Relaxed structures from a DFT study of interstitial B at the C core of the basal 30° Shockley partial in SiC (P63mc)

They can include metastable forms and reference structures, such as a clean host or a free molecule. Learned potentials proposed many of the starting structures, and made any amorphous part.

The defect in the dipole's cell (BC448Si448, net moment 1 μB), relaxed in r2SCAN:
897
Lattice="19.1785 -20.1684 -0.681 18.2296 20.1684 0.7312 0 0 12.3107" pbc="T T T"
C 15.376 -0.332 0.031
Si 11.815 0.277 0.036
C 19.054 -2.835 0.138
Si 20.818 -2.2 0.119
C 17.267 -17.957 0.201
Si 20.831 -17.332 0.21
C 20.898 -5.354 0.234
Si 19.106 -4.73 0.216
C 13.732 -2.861 0.23
C 24.432 -2.801 0.179
Si 15.483 -2.221 0.158
Si 26.208 -2.137 0.194
C 15.551 -15.434 0.288
C 20.885 -15.441 0.259
Si 19.112 -14.809 0.266
C 19.14 -12.913 0.293
C 24.5 -12.924 0.322
Si 15.584 -12.288 0.323
Si 20.925 -12.29 0.295
C 15.592 -10.403 0.319
C 20.932 -10.398 0.303
Si 17.369 -9.772 0.299
Si 22.714 -9.763 0.326
C 12.034 -7.892 0.346
C 17.362 -7.879 0.277
C 22.706 -7.862 0.316
Si 15.582 -7.26 0.289
Si 20.919 -7.245 0.28
C 15.561 -5.375 0.254
Si 13.78 -4.754 0.289
Si 24.474 -4.696 0.275
C 13.805 -12.904 0.363
C 10.258 -10.391 0.424
C 26.288 -10.403 0.389
Si 12.037 -9.774 0.37
Si 10.256 -7.283 0.406
Si 26.285 -7.211 0.393
C 10.252 -5.409 0.409
C 26.281 -5.3 0.358
Si 10.231 -2.33 0.424
C 10.228 -0.502 0.441
Si 28.071 -9.767 0.455
C 28.066 -7.855 0.48
Si 8.477 -4.798 0.517
Si 29.894 -4.699 0.546
C 31.672 -5.35 0.602
C 8.478 -2.93 0.592
C 29.939 -2.801 0.606
C 3.217 -2.845 0.687
Si 4.995 -2.222 0.682
Si 31.752 -2.192 0.696
C 5.063 -0.328 0.794
C 31.878 -0.297 0.843
Si 3.315 0.313 0.805
Si 8.636 0.271 0.846
Si 30.141 0.344 0.913
Si 35.416 0.321 0.851
C 3.421 2.203 0.895
C 8.829 2.143 1.047
C 30.201 2.242 1.027
Si 7.038 2.802 0.974
Si 33.737 2.846 0.967
C 7.084 4.694 1.015
Si 5.299 5.343 0.979
Si 7.111 7.862 1.049
Si 28.479 2.972 1.142
Si 10.7 5.301 1.132
Si 32.016 5.375 1.07
C 10.691 7.215 1.13
C 28.49 4.827 1.162
Si 26.71 5.421 1.239
C 26.708 7.298 1.231
Si 12.474 7.855 1.206
Si 28.488 7.904 1.171
C 12.465 9.755 1.218
Si 24.926 10.397 1.23
C 24.927 12.277 1.229
C 24.999 2.252 1.312
Si 12.529 2.789 1.336
C 12.5 4.686 1.251
C 17.867 4.726 1.349
C 23.183 4.753 1.318
Si 16.079 5.35 1.317
Si 21.405 5.372 1.337
C 16.053 7.246 1.28
C 21.384 7.264 1.308
Si 17.828 7.876 1.302
Si 23.154 7.896 1.284
C 17.818 9.765 1.294
C 23.149 9.775 1.268
Si 14.249 10.39 1.264
Si 19.596 10.398 1.296
C 14.253 12.291 1.287
C 19.602 12.292 1.307
Si 12.472 12.923 1.252
Si 17.826 12.915 1.315
Si 23.158 12.907 1.278
C 23.173 14.791 1.315
Si 16.079 15.438 1.347
Si 25.074 0.353 1.433
C 14.348 2.19 1.403
C 19.709 2.215 1.416
Si 17.921 2.836 1.411
Si 23.224 2.865 1.366
C 17.851 14.804 1.35
Si 21.408 15.43 1.352
C 16.129 17.333 1.411
Si 17.918 17.964 1.433
C 18.059 -0.322 1.542
C 23.343 -0.297 1.518
Si 19.808 0.32 1.515
C 17.995 19.859 1.516
C 12.722 -0.363 1.634
Si 14.479 0.296 1.56
C 19.928 -17.959 1.735
Si 18.164 -17.329 1.749
C 16.395 -2.848 1.699
C 21.731 -2.823 1.683
Si 18.151 -2.211 1.661
Si 23.501 -2.182 1.681
C 18.214 -15.439 1.8
Si 16.445 -14.805 1.827
Si 21.789 -14.813 1.808
C 21.817 -12.915 1.834
Si 18.251 -12.29 1.836
C 18.26 -10.402 1.837
Si 20.039 -9.768 1.838
C 14.7 -7.888 1.838
C 20.031 -7.872 1.82
Si 18.249 -7.254 1.809
C 12.91 -5.399 1.85
C 18.227 -5.366 1.767
C 23.582 -5.335 1.815
Si 16.443 -4.741 1.773
Si 21.783 -4.718 1.767
C 27.207 -2.721 1.815
Si 12.846 -2.248 1.775
C 16.471 -12.913 1.854
Si 12.924 -12.276 1.912
Si 23.606 -12.293 1.858
C 12.929 -10.399 1.901
C 23.61 -10.396 1.872
Si 14.705 -9.775 1.862
Si 25.394 -9.76 1.918
C 25.388 -7.848 1.922
Si 12.921 -7.277 1.873
Si 23.598 -7.231 1.86
Si 11.132 -4.796 1.939
Si 27.191 -4.654 1.904
C 11.111 -2.912 1.949
Si 9.365 -9.775 1.971
C 9.363 -7.899 1.954
Si 7.588 -7.282 2.029
Si 28.965 -7.223 2.037
C 7.593 -5.41 2.062
C 28.975 -5.318 2.054
Si 5.834 -4.755 2.124
Si 29.051 -2.159 2.146
Si 32.58 -4.722 2.165
C 5.862 -2.863 2.196
C 32.63 -2.825 2.234
Si 7.641 -2.265 2.164
Si 2.345 -2.209 2.239
Si 34.429 -2.201 2.276
C 7.719 -0.371 2.31
C 2.417 -0.314 2.324
Si 0.663 0.319 2.336
Si 5.974 0.292 2.344
Si 27.634 0.55 2.347
C 34.517 -0.306 2.377
Si 32.76 0.329 2.409
C 29.273 -0.293 2.457
C 6.11 2.181 2.477
C 32.843 2.22 2.501
Si 4.334 2.825 2.454
C 4.39 4.717 2.502
Si 9.791 2.74 2.64
Si 31.091 2.861 2.569
C 9.797 4.655 2.641
C 31.124 4.75 2.615
Si 8.002 5.313 2.575
C 8.009 7.224 2.594
C 27.62 2.369 2.705
Si 29.37 5.418 2.694
C 29.376 7.295 2.702
Si 9.794 7.853 2.659
C 9.787 9.757 2.683
Si 11.57 10.394 2.748
Si 25.852 2.918 2.822
C 25.827 4.791 2.796
Si 13.4 5.332 2.792
Si 24.054 5.397 2.842
C 13.377 7.234 2.759
C 18.721 7.255 2.847
C 24.043 7.282 2.82
Si 15.156 7.867 2.808
Si 20.494 7.884 2.845
Si 25.818 7.903 2.777
C 15.144 9.76 2.808
C 20.486 9.77 2.832
C 25.815 9.777 2.76
Si 16.926 10.394 2.831
Si 22.262 10.402 2.813
C 11.569 12.301 2.776
C 16.931 12.291 2.849
C 22.267 12.29 2.819
Si 15.152 12.915 2.836
Si 20.494 12.914 2.848
C 11.623 2.138 2.87
C 22.358 2.23 2.924
Si 15.25 2.826 2.929
Si 20.579 2.847 2.943
C 15.196 4.716 2.856
C 20.528 4.736 2.887
Si 18.747 5.361 2.882
C 15.177 14.808 2.87
C 20.515 14.801 2.884
Si 18.747 15.436 2.9
C 26.053 -0.247 2.987
Si 22.447 0.335 3.036
C 17.048 2.207 2.959
C 18.792 17.33 2.961
C 15.436 -0.336 3.089
C 20.701 -0.311 3.076
Si 17.169 0.311 3.062
C 19.052 -2.834 3.218
Si 15.507 -2.224 3.228
Si 20.816 -2.199 3.199
Si 11.831 0.246 3.19
C 17.268 -17.957 3.278
Si 20.832 -17.332 3.288
C 20.886 -15.442 3.337
Si 19.112 -14.809 3.344
C 15.571 -5.381 3.33
C 20.897 -5.354 3.313
Si 19.106 -4.73 3.294
C 13.764 -2.877 3.297
C 24.448 -2.788 3.256
Si 26.236 -2.118 3.278
C 15.552 -15.434 3.366
C 13.806 -12.904 3.44
C 19.14 -12.914 3.371
C 24.501 -12.925 3.399
Si 15.585 -12.29 3.4
Si 20.925 -12.29 3.373
C 15.594 -10.406 3.396
C 20.932 -10.399 3.381
Si 12.038 -9.778 3.447
Si 17.371 -9.774 3.376
Si 22.714 -9.764 3.404
C 12.035 -7.899 3.424
C 17.366 -7.882 3.354
C 22.706 -7.863 3.395
Si 15.587 -7.265 3.366
Si 20.919 -7.245 3.358
C 26.282 -5.3 3.434
Si 13.793 -4.766 3.364
Si 24.479 -4.69 3.352
C 10.256 -10.391 3.502
C 26.288 -10.403 3.467
Si 28.071 -9.767 3.532
Si 10.253 -7.297 3.482
Si 26.285 -7.211 3.47
C 10.25 -5.433 3.486
Si 10.257 -2.349 3.543
C 28.067 -7.855 3.557
Si 8.481 -4.797 3.594
Si 29.893 -4.7 3.629
C 31.672 -5.35 3.68
C 8.486 -2.924 3.669
C 29.935 -2.803 3.697
C 3.214 -2.845 3.762
Si 4.991 -2.22 3.753
Si 31.747 -2.187 3.78
Si 8.607 0.242 3.838
C 5.065 -0.327 3.857
C 31.858 -0.293 3.94
Si 3.318 0.312 3.875
Si 35.42 0.321 3.927
C 10.278 -0.526 3.984
Si 30.101 0.352 4.009
C 3.422 2.203 3.972
Si 7.041 2.797 4.047
Si 33.738 2.846 4.044
C 8.827 2.13 4.105
C 30.204 2.24 4.111
C 7.086 4.691 4.091
Si 5.301 5.341 4.056
Si 32.018 5.374 4.148
Si 7.112 7.86 4.127
Si 28.474 2.928 4.229
C 28.486 4.803 4.244
Si 10.708 5.308 4.202
C 10.694 7.219 4.206
Si 28.487 7.906 4.249
C 12.51 4.693 4.32
Si 26.712 5.415 4.317
C 26.709 7.294 4.309
Si 12.476 7.857 4.283
C 12.466 9.756 4.296
C 23.149 9.776 4.346
Si 14.249 10.391 4.341
Si 24.926 10.399 4.308
C 24.928 12.281 4.308
Si 12.472 12.923 4.33
C 24.998 2.262 4.387
Si 12.555 2.799 4.397
Si 23.225 2.866 4.442
C 17.867 4.726 4.428
C 23.182 4.753 4.396
Si 16.079 5.35 4.397
Si 21.404 5.373 4.415
C 16.053 7.246 4.359
C 21.384 7.265 4.385
Si 17.828 7.876 4.38
Si 23.153 7.896 4.361
C 17.818 9.765 4.372
Si 19.596 10.398 4.373
C 14.253 12.292 4.364
C 19.602 12.292 4.385
Si 17.827 12.915 4.393
Si 23.157 12.907 4.355
C 17.851 14.804 4.428
C 23.172 14.79 4.391
Si 16.08 15.438 4.425
Si 21.407 15.43 4.428
Si 25.112 0.37 4.494
C 14.375 2.194 4.471
C 19.709 2.216 4.497
Si 17.922 2.837 4.492
C 16.13 17.333 4.488
Si 17.919 17.964 4.51
C 18.056 -0.32 4.632
C 23.362 -0.289 4.58
Si 14.572 0.3 4.61
Si 19.806 0.32 4.6
C 17.999 19.859 4.593
Si 18.152 -2.209 4.744
C 12.896 -0.366 4.652
C 19.93 -17.96 4.813
Si 18.165 -17.33 4.827
C 18.228 -5.366 4.846
Si 21.784 -4.717 4.844
C 16.396 -2.846 4.783
C 21.734 -2.82 4.759
Si 12.889 -2.263 4.835
Si 23.505 -2.174 4.755
C 18.214 -15.44 4.878
Si 16.445 -14.806 4.905
Si 21.79 -14.813 4.886
C 16.47 -12.913 4.933
C 21.818 -12.915 4.911
Si 18.252 -12.291 4.914
Si 23.607 -12.296 4.936
C 18.26 -10.403 4.916
Si 14.709 -9.779 4.94
Si 20.039 -9.769 4.916
C 14.708 -7.897 4.915
C 20.031 -7.873 4.899
Si 12.932 -7.291 4.95
Si 18.249 -7.254 4.887
Si 23.598 -7.231 4.936
C 12.933 -5.425 4.926
C 23.583 -5.335 4.89
Si 16.444 -4.74 4.853
C 27.197 -2.731 4.896
Si 12.924 -12.276 4.989
C 12.93 -10.399 4.98
C 23.611 -10.398 4.95
Si 25.394 -9.76 4.995
C 9.362 -7.897 5.036
C 25.388 -7.848 4.999
Si 11.16 -4.841 5.003
Si 27.188 -4.658 4.982
C 11.18 -3.014 4.985
Si 9.364 -9.774 5.051
Si 7.589 -7.276 5.108
Si 28.965 -7.225 5.115
C 7.593 -5.399 5.141
C 28.973 -5.322 5.132
Si 5.83 -4.755 5.199
Si 32.582 -4.724 5.242
Si 7.613 -2.25 5.228
Si 29.022 -2.148 5.225
C 5.848 -2.866 5.27
C 32.636 -2.828 5.31
Si 2.347 -2.209 5.316
C 7.652 -0.365 5.327
Si 34.432 -2.201 5.353
C 2.425 -0.314 5.402
Si 0.667 0.318 5.414
Si 5.955 0.299 5.422
C 29.161 -0.263 5.518
C 34.526 -0.306 5.452
Si 32.772 0.331 5.478
Si 4.336 2.827 5.53
C 10.355 -0.504 5.593
C 6.108 2.182 5.55
C 32.847 2.221 5.578
Si 31.095 2.863 5.643
C 4.391 4.717 5.579
Si 9.823 2.762 5.687
C 9.807 4.665 5.708
C 31.126 4.752 5.692
Si 8.005 5.308 5.651
C 8.009 7.22 5.671
Si 9.794 7.849 5.737
C 27.591 2.373 5.778
Si 29.371 5.421 5.763
C 13.375 7.232 5.838
C 29.377 7.297 5.777
C 9.787 9.755 5.762
C 25.815 9.777 5.838
Si 11.57 10.393 5.826
C 11.665 2.165 5.928
Si 25.837 2.928 5.897
C 15.193 4.716 5.939
C 25.822 4.798 5.876
Si 13.397 5.33 5.873
Si 24.051 5.4 5.92
C 18.721 7.255 5.925
C 24.041 7.284 5.898
Si 15.155 7.866 5.887
Si 20.494 7.884 5.923
Si 25.817 7.903 5.854
C 15.144 9.759 5.886
C 20.486 9.77 5.91
Si 16.925 10.394 5.909
Si 22.262 10.401 5.891
C 11.569 12.3 5.854
C 16.931 12.291 5.926
C 22.267 12.29 5.896
Si 15.152 12.915 5.914
Si 20.494 12.914 5.925
C 15.178 14.807 5.947
C 25.947 -0.285 6.043
C 17.044 2.208 6.042
C 22.361 2.23 6.002
Si 15.246 2.826 6.011
Si 20.58 2.847 6.022
C 20.529 4.736 5.966
Si 18.747 5.361 5.961
C 20.515 14.801 5.961
Si 18.748 15.436 5.977
C 18.793 17.33 6.039
Si 11.936 0.273 6.088
Si 22.458 0.335 6.107
Si 27.589 0.554 6.141
C 15.421 -0.33 6.196
C 20.709 -0.311 6.156
Si 17.161 0.312 6.16
C 19.054 -2.834 6.299
C 24.432 -2.8 6.335
Si 15.504 -2.22 6.316
Si 20.819 -2.199 6.278
Si 26.208 -2.137 6.349
C 17.268 -17.957 6.357
Si 20.834 -17.333 6.366
C 15.551 -15.435 6.444
C 20.887 -15.443 6.414
Si 19.113 -14.809 6.421
C 19.141 -12.914 6.449
C 17.365 -7.881 6.433
Si 15.586 -7.263 6.444
Si 20.919 -7.245 6.436
C 15.57 -5.378 6.409
C 20.898 -5.354 6.39
Si 13.791 -4.761 6.442
Si 19.107 -4.729 6.373
Si 24.473 -4.696 6.43
C 13.759 -2.869 6.387
Si 10.259 -2.272 6.438
C 13.806 -12.904 6.519
C 24.503 -12.931 6.477
Si 15.585 -12.289 6.48
Si 20.926 -12.291 6.451
C 15.594 -10.406 6.477
C 20.933 -10.399 6.459
C 26.288 -10.405 6.544
Si 12.037 -9.776 6.526
Si 17.37 -9.773 6.455
Si 22.714 -9.764 6.481
C 12.033 -7.894 6.502
C 22.707 -7.862 6.472
Si 26.285 -7.212 6.549
C 26.28 -5.3 6.514
Si 8.951 0.27 6.497
C 10.257 -10.391 6.581
Si 28.071 -9.768 6.61
C 28.066 -7.856 6.635
Si 10.251 -7.288 6.563
C 10.248 -5.419 6.559
Si 8.486 -4.768 6.666
Si 29.895 -4.699 6.702
C 8.486 -2.869 6.736
C 31.672 -5.351 6.757
C 3.215 -2.845 6.841
C 29.939 -2.802 6.762
Si 4.991 -2.219 6.83
Si 31.752 -2.192 6.851
C 5.072 -0.328 6.945
C 31.879 -0.297 6.998
Si 3.322 0.312 6.959
Si 35.418 0.321 7.006
C 3.426 2.202 7.05
Si 30.141 0.344 7.069
C 8.872 2.121 7.139
Si 7.064 2.763 7.11
Si 33.738 2.845 7.122
Si 5.308 5.332 7.133
C 30.201 2.242 7.183
C 7.096 4.672 7.167
Si 32.017 5.374 7.226
Si 7.112 7.858 7.204
Si 28.48 2.971 7.297
C 28.49 4.827 7.318
Si 10.7 5.297 7.288
C 10.69 7.211 7.287
Si 28.488 7.904 7.327
C 12.502 4.691 7.406
Si 26.71 5.42 7.395
C 16.052 7.246 7.437
C 26.708 7.297 7.387
Si 12.473 7.853 7.363
Si 23.154 7.896 7.439
C 12.464 9.754 7.374
C 17.818 9.765 7.45
C 23.149 9.776 7.424
Si 14.248 10.39 7.419
Si 24.926 10.399 7.385
C 14.253 12.291 7.442
C 24.928 12.281 7.383
Si 12.472 12.923 7.408
Si 23.157 12.907 7.432
C 24.999 2.252 7.468
Si 12.539 2.798 7.483
Si 23.224 2.865 7.523
C 17.866 4.726 7.507
C 23.183 4.753 7.474
Si 16.077 5.35 7.476
Si 21.405 5.372 7.494
C 21.384 7.264 7.463
Si 17.828 7.876 7.458
Si 19.596 10.398 7.451
C 19.602 12.292 7.463
Si 17.827 12.915 7.471
C 17.851 14.804 7.506
C 23.171 14.789 7.468
Si 16.08 15.438 7.503
Si 21.407 15.431 7.506
Si 25.074 0.353 7.589
C 14.351 2.192 7.554
C 19.707 2.216 7.575
Si 17.919 2.837 7.571
C 16.13 17.334 7.566
Si 17.919 17.964 7.588
C 12.713 -0.355 7.73
C 18.056 -0.321 7.715
C 23.343 -0.298 7.675
Si 14.476 0.297 7.695
Si 19.806 0.32 7.68
C 17.999 19.859 7.671
C 21.731 -2.823 7.84
Si 18.15 -2.21 7.825
Si 23.501 -2.182 7.838
C 19.93 -17.959 7.89
Si 18.165 -17.329 7.904
C 18.226 -5.365 7.924
Si 16.442 -4.738 7.932
Si 21.783 -4.718 7.923
C 16.393 -2.845 7.866
Si 12.841 -2.242 7.907
C 18.215 -15.44 7.955
Si 16.446 -14.805 7.983
Si 21.792 -14.815 7.962
C 16.471 -12.913 8.011
C 21.819 -12.917 7.989
Si 18.252 -12.29 7.991
Si 23.607 -12.296 8.012
C 18.26 -10.402 7.994
C 23.61 -10.398 8.027
Si 14.704 -9.773 8.017
Si 20.039 -9.768 7.993
C 14.698 -7.884 7.992
C 20.031 -7.872 7.976
Si 12.919 -7.27 8.026
Si 18.248 -7.253 7.965
Si 23.598 -7.231 8.015
C 12.906 -5.389 8.001
C 23.582 -5.335 7.971
C 11.097 -2.873 8.033
C 27.207 -2.721 7.97
Si 12.924 -12.275 8.068
C 12.928 -10.397 8.058
Si 9.365 -9.772 8.129
Si 25.394 -9.761 8.073
C 9.363 -7.894 8.114
C 25.388 -7.849 8.077
Si 11.13 -4.769 8.062
Si 27.191 -4.655 8.059
Si 7.589 -7.274 8.18
Si 28.965 -7.224 8.192
C 7.595 -5.396 8.211
C 28.975 -5.318 8.209
B 9.095 -0.367 8.248
Si 5.828 -4.761 8.277
Si 32.58 -4.722 8.321
Si 29.051 -2.159 8.301
C 5.838 -2.87 8.351
C 32.631 -2.825 8.389
Si 7.603 -2.294 8.358
Si 2.347 -2.208 8.395
Si 34.429 -2.201 8.432
C 2.422 -0.313 8.481
C 34.518 -0.306 8.532
Si 0.667 0.318 8.492
Si 5.975 0.288 8.507
Si 27.635 0.55 8.503
C 29.273 -0.293 8.613
Si 32.76 0.329 8.564
C 6.128 2.175 8.628
Si 4.345 2.821 8.606
C 7.634 -0.42 8.725
C 32.843 2.219 8.656
Si 31.091 2.861 8.724
C 4.394 4.713 8.656
Si 8.001 5.303 8.727
C 8.008 7.218 8.749
Si 9.791 2.711 8.787
C 9.79 4.636 8.794
C 31.124 4.75 8.771
Si 29.37 5.419 8.849
Si 9.792 7.849 8.815
C 9.787 9.755 8.839
C 27.62 2.369 8.86
C 13.375 7.232 8.917
C 29.377 7.296 8.858
Si 25.818 7.904 8.932
C 25.816 9.778 8.915
Si 11.569 10.392 8.904
C 11.569 12.3 8.931
C 11.623 2.148 9.017
Si 25.852 2.918 8.978
C 15.189 4.713 9.016
C 20.528 4.736 9.043
C 25.828 4.791 8.952
Si 13.394 5.33 8.952
Si 18.746 5.361 9.039
Si 24.055 5.397 8.997
C 18.721 7.255 9.003
C 24.043 7.282 8.975
Si 15.154 7.866 8.965
Si 20.494 7.884 9
C 15.144 9.759 8.964
C 20.486 9.77 8.988
Si 16.925 10.394 8.987
Si 22.262 10.402 8.968
C 16.931 12.291 9.004
C 22.267 12.29 8.974
Si 15.152 12.915 8.991
Si 20.494 12.914 9.003
C 15.177 14.807 9.025
C 20.516 14.802 9.04
C 26.054 -0.247 9.142
C 17.035 2.205 9.119
C 22.357 2.23 9.08
Si 15.237 2.822 9.09
Si 20.578 2.847 9.1
Si 18.748 15.436 9.055
C 18.794 17.33 9.117
C 20.7 -0.312 9.236
Si 11.79 0.259 9.247
Si 17.137 0.31 9.228
Si 22.447 0.335 9.194
C 15.378 -0.332 9.26
C 17.268 -17.957 9.433
Si 20.834 -17.332 9.442
C 19.051 -2.835 9.378
C 24.449 -2.788 9.411
Si 15.483 -2.221 9.389
Si 20.815 -2.2 9.357
Si 26.236 -2.118 9.433
C 10.1 -0.474 9.428
C 15.552 -15.434 9.521
C 20.887 -15.442 9.492
Si 19.112 -14.809 9.499
C 19.141 -12.914 9.526
Si 20.926 -12.29 9.528
C 20.932 -10.399 9.536
Si 17.369 -9.771 9.532
C 17.361 -7.878 9.51
C 22.706 -7.863 9.55
Si 15.581 -7.259 9.521
Si 20.918 -7.245 9.514
C 15.56 -5.373 9.486
C 20.897 -5.354 9.469
Si 13.778 -4.751 9.519
Si 19.105 -4.729 9.452
Si 24.48 -4.69 9.507
C 13.729 -2.858 9.459
C 13.806 -12.903 9.596
C 24.5 -12.926 9.555
Si 15.585 -12.287 9.556
C 15.592 -10.402 9.553
C 26.288 -10.404 9.621
Si 12.037 -9.773 9.603
Si 22.714 -9.764 9.558
C 12.035 -7.89 9.579
Si 10.258 -7.28 9.635
Si 26.285 -7.212 9.625
C 10.256 -5.405 9.632
C 26.283 -5.3 9.59
Si 10.216 -2.325 9.626
C 10.257 -10.388 9.658
Si 28.071 -9.768 9.687
C 28.067 -7.856 9.712
C 31.672 -5.351 9.835
Si 8.48 -4.803 9.755
Si 29.893 -4.7 9.784
C 8.477 -2.945 9.837
C 3.213 -2.845 9.921
C 29.935 -2.803 9.852
Si 4.988 -2.216 9.918
Si 31.747 -2.187 9.935
C 5.058 -0.323 10.027
Si 3.314 0.314 10.039
C 31.858 -0.293 10.095
Si 35.42 0.321 10.082
C 3.425 2.204 10.126
Si 8.585 0.263 10.212
Si 30.101 0.352 10.164
Si 7.037 2.799 10.207
Si 33.738 2.846 10.199
C 7.084 4.691 10.248
Si 5.3 5.34 10.211
C 8.825 2.133 10.292
C 30.204 2.24 10.267
Si 32.018 5.375 10.303
Si 7.111 7.859 10.281
Si 28.474 2.928 10.384
C 28.486 4.803 10.399
Si 10.696 5.294 10.363
C 10.689 7.21 10.362
Si 12.472 7.852 10.44
Si 28.487 7.907 10.404
C 24.999 2.262 10.542
C 12.498 4.687 10.481
Si 26.712 5.415 10.473
C 16.052 7.245 10.514
C 21.384 7.265 10.541
C 26.71 7.295 10.464
Si 17.828 7.876 10.536
Si 23.154 7.897 10.516
C 12.464 9.753 10.451
C 17.817 9.765 10.527
C 23.15 9.777 10.501
Si 14.248 10.39 10.497
Si 19.596 10.398 10.529
Si 24.926 10.4 10.461
C 14.252 12.291 10.52
C 19.602 12.292 10.541
C 24.929 12.282 10.459
Si 12.472 12.923 10.485
Si 17.827 12.915 10.549
Si 23.157 12.907 10.511
C 23.172 14.79 10.548
Si 25.114 0.37 10.649
C 14.343 2.191 10.633
Si 12.527 2.794 10.562
Si 17.915 2.835 10.648
Si 23.225 2.866 10.597
C 17.865 4.725 10.584
C 23.183 4.754 10.551
Si 16.076 5.348 10.553
Si 21.405 5.373 10.57
C 17.851 14.804 10.584
Si 16.08 15.438 10.58
Si 21.407 15.431 10.585
C 16.131 17.333 10.643
C 23.364 -0.289 10.734
C 19.704 2.215 10.652
Si 17.919 17.964 10.666
C 17.999 19.859 10.747
C 12.717 -0.355 10.827
C 18.039 -0.322 10.786
Si 14.467 0.296 10.778
Si 19.796 0.319 10.754
C 16.381 -2.843 10.939
C 21.736 -2.821 10.914
Si 18.142 -2.21 10.899
Si 23.507 -2.174 10.91
C 19.929 -17.959 10.968
Si 18.164 -17.329 10.982
C 18.214 -15.439 11.033
Si 21.789 -14.812 11.041
Si 18.246 -7.252 11.042
C 18.222 -5.364 11.001
C 23.583 -5.335 11.045
Si 16.436 -4.737 11.008
Si 21.785 -4.717 10.999
Si 12.837 -2.24 10.998
Si 16.445 -14.805 11.06
C 16.47 -12.912 11.088
C 21.817 -12.915 11.067
Si 12.924 -12.274 11.144
Si 18.251 -12.29 11.069
Si 23.606 -12.293 11.091
C 12.928 -10.396 11.135
C 18.259 -10.401 11.071
C 23.61 -10.396 11.105
Si 14.704 -9.773 11.095
Si 20.038 -9.768 11.071
C 14.699 -7.885 11.07
C 20.029 -7.872 11.054
Si 12.921 -7.272 11.105
Si 23.598 -7.231 11.091
C 12.908 -5.393 11.081
Si 27.188 -4.658 11.137
C 27.198 -2.731 11.051
Si 9.367 -9.77 11.205
Si 25.394 -9.76 11.15
C 9.366 -7.89 11.189
C 25.389 -7.848 11.154
Si 11.133 -4.787 11.157
C 11.105 -2.907 11.151
Si 7.587 -7.283 11.262
Si 28.965 -7.225 11.27
C 7.59 -5.413 11.296
C 28.973 -5.322 11.287
Si 5.832 -4.756 11.356
Si 32.582 -4.723 11.397
C 5.855 -2.864 11.429
Si 7.628 -2.264 11.412
Si 29.022 -2.148 11.38
C 32.635 -2.828 11.465
Si 2.345 -2.208 11.474
Si 34.432 -2.201 11.508
C 2.418 -0.313 11.561
C 34.525 -0.306 11.607
Si 0.663 0.319 11.571
Si 5.957 0.296 11.593
Si 32.772 0.331 11.633
C 7.691 -0.374 11.652
C 29.162 -0.263 11.674
C 6.107 2.183 11.713
C 32.847 2.221 11.733
Si 4.333 2.827 11.687
C 4.389 4.718 11.735
Si 31.095 2.864 11.798
C 31.126 4.752 11.847
Si 8 5.313 11.808
C 8.007 7.223 11.827
C 27.591 2.373 11.933
Si 9.787 2.745 11.881
C 9.792 4.656 11.876
Si 29.371 5.421 11.918
C 29.377 7.297 11.931
Si 9.792 7.85 11.892
C 9.787 9.756 11.917
C 25.822 4.798 12.031
Si 13.393 5.327 12.029
C 13.374 7.23 11.994
Si 15.154 7.865 12.042
Si 25.818 7.905 12.009
C 15.143 9.759 12.041
C 25.817 9.78 11.992
Si 11.569 10.393 11.981
Si 22.262 10.401 12.046
C 11.569 12.3 12.009
C 11.622 2.159 12.098
Si 25.838 2.929 12.052
C 15.189 4.712 12.093
C 20.529 4.736 12.12
Si 18.747 5.36 12.115
Si 24.051 5.401 12.075
C 18.722 7.255 12.08
C 24.042 7.285 12.053
Si 20.494 7.884 12.078
C 20.486 9.77 12.065
Si 16.925 10.394 12.064
C 16.931 12.29 12.082
C 22.267 12.29 12.052
Si 15.152 12.915 12.069
Si 20.494 12.914 12.081
C 15.178 14.807 12.103
C 20.516 14.801 12.118
Si 18.747 15.436 12.133
C 25.948 -0.285 12.198
C 17.034 2.205 12.196
C 22.361 2.23 12.156
Si 15.234 2.821 12.167
Si 20.58 2.847 12.175
C 18.792 17.33 12.196
C 20.709 -0.312 12.305
Si 17.135 0.31 12.306
Si 22.458 0.335 12.26
Si 27.59 0.554 12.296
